an N vacancy with added H near the interface of Si₃N₄ on the polar faces of GaN (1.4 Å inside the a-Si₃N₄ layer, measured from interface 2 with the N-face (000-1) of GaN) was studied in HISS (remark: one site in one model; not checked against measurements), where its energy required to remove the H atom to a free neutral atom at fixed defect charge 0 equals 3.76 eV and its energy released on binding a free H atom with the Fermi level at the bottom of the GaN conduction band equals 2.28 eV.

N on C's site with added H near the interface of nitrided SiO2 on the polar faces of 4H-SiC (1.4 Å from interface 1 into the 4H-SiC, Si-face (0001) 4H-SiC in contact with nitrided SiO₂) was studied in HISS (remark: one site in one model; not checked against measurements), where its energy required to remove the H atom to a free neutral atom at fixed defect charge 0 equals 2.43 eV, its energy required to remove the H atom to a free neutral atom at fixed defect charge -1 equals 2.21 eV and its energy cost of removing the bound H as a free atom with EF at the conduction band edge of 4H-SiC equals 2.21 eV.